Al(hfac)(CH3) adsorbed on Al/Cu-terminated θ-CuAl2(101), hfac: hexafluoroacetylacetonate
functional: rev-vdW-DF2
max. O-C bond length (adsorbate): 1.45 Å
length of the longest C-C bond within the adsorbed species: 1.53 Å
max. C-F bond length (adsorbate): 1.36 Å

HCOOH on Me-amd-precovered Ir(111) (2.5 Me-amd/nm²), 1.61 nm² cell, Me-amd: N,N'-dimethylacetamidinate
functional: rev-vdW-DF2
max. O-C bond length (adsorbate): 1.34 Å
length of the C–H bond in the adsorbed state: 1.12 Å
length of the O–H bond in the adsorbed state: 1.01 Å